Simulation summary

(110) facet of ZnF$_2$, reaction Zn* + 2 F* + SiBr4(g) → Zn vacancy + ZnFBr(g) + SiFBr3(g) at a top Zn atom (originally bonded to 5 F), 1.65 nm² cell / RPBE//r²SCAN+rVV10 (remark: r2SCAN+rVV10 missed its lab check on which materials etch) / overall reaction energy per removed atom: 0.57 eV
(10-14) facet of MgCl$_2$, reaction Mg* + 2 Cl* + Hacnac(g) → Mg vacancy + MgCl(acnac)(g) + HCl(g) (acnac = 4-iminopent-2-en-2-olate) at a top Mg atom (originally bonded to 5 Cl), 1.56 nm² cell / HSE06-D3(BJ)//r²SCAN+rVV10 (remark: r2SCAN+rVV10 missed its lab check on which materials etch) / overall reaction energy per removed atom: 3.04 eV
chlorinated monoclinic HfO2(-111), with 9.2 Cl per nm², reaction Hf* + 4 Cl* + 2 H2(g) → Hf vacancy + HfH2Cl2(g) + 2 HCl(g) at a top Hf atom (originally bonded to 4 O and 3 Cl), 1.31 nm² cell / rev-vdW-DF2//r²SCAN+rVV10 (remark: r2SCAN+rVV10 missed its lab check on which materials etch; includes the strain of a crowded layer; may include a rearrangement of the surface) / overall reaction energy per removed atom: 4.88 eV
β-ZrF$_4$ (-111) facet, reaction Zr* + 4 F* + SiCl4(g) → Zr vacancy + ZrF3Cl(g) + SiFCl3(g) at a top Zr atom (originally bonded to 6 F), 1.80 nm² cell / rev-vdW-DF2//r²SCAN+rVV10 (remark: r2SCAN+rVV10 missed its lab check on which materials etch) / overall reaction energy per removed atom: 1.77 eV
solid GaF$_3$ in R-3c, etch reaction GaF3(s) + 2 Hacac(g) → GaF(acac)2(g) + 2 HF(g) / RPBE//r²SCAN+rVV10 (remark: only r2SCAN+rVV10 has a lab check's verdict) / overall reaction energy per removed atom: 0.69 eV
bulk NiCl2 in R-3m, etch reaction NiCl2(s) + dmpe(g) → NiCl2(dmpe)(g) (dmpe = 1,2-bis(dimethylphosphino)ethane) / rev-vdW-DF2//r²SCAN+rVV10 (remark: only r2SCAN+rVV10 has a lab check's verdict; another spin state is close in energy) / overall reaction energy per removed atom: -1.24 eV
solid AlF$_3$ in R-3c, etch reaction AlF3(s) + NH3(g) → AlF3(NH3)(g) / ωB97M-V//r²SCAN+rVV10 (remark: only r2SCAN+rVV10 has a lab check's verdict) / overall reaction energy per removed atom: 1.46 eV
Co bulk crystal in P63/mmc, etch reaction Co(s) + 2 HCl(g) + CO(g) → CoCl2(CO)(g) + H2(g) / rev-vdW-DF2//r²SCAN+rVV10 (remark: only r2SCAN+rVV10 has a lab check's verdict; another spin state is close in energy) / overall reaction energy per removed atom: 0.30 eV
fluorinated anatase TiO$_2$(101) with an F coverage of 10.3 nm⁻², reaction Ti* + 4 F* + CH4(g) → Ti vacancy + TiF3(CH3)(g) + HF(g) at a top Ti atom (originally bonded to 4 O and 2 F), 1.16 nm² cell / ωB97M-V//r²SCAN+rVV10 (remark: r2SCAN+rVV10 missed its lab check on which materials etch) / overall reaction energy per removed atom: 5.53 eV
YF3(010), reaction Y* + 3 F* + HI(g) → Y vacancy + YF2I(g) + HF(g) at a top Y atom (originally bonded to 8 F), 1.66 nm² cell / RPBE//r²SCAN+rVV10 (remark: r2SCAN+rVV10 missed its lab check on which materials etch) / overall reaction energy per removed atom: 3.59 eV
(001) facet of CuCl$_2$, reaction Cu* + 2 Cl* + 2 Hdmae(g) → Cu vacancy + Cu(dmae)2(g) + 2 HCl(g) (dmae = 2-dimethylaminoethoxide) at a top Cu atom (originally bonded to 4 Cl), 1.67 nm² cell / RPBE//r²SCAN+rVV10 (remark: r2SCAN+rVV10 missed its lab check on which materials etch; a lower magnetic state may exist; its electronic state is in doubt) / overall reaction energy per removed atom: 2.10 eV
solid ScF$_3$ in Pm-3m, etch reaction ScF3(s) + NH3(g) → ScF3(NH3)(g) / RPBE//r²SCAN+rVV10 (remark: only r2SCAN+rVV10 has a lab check's verdict) / overall reaction energy per removed atom: 1.26 eV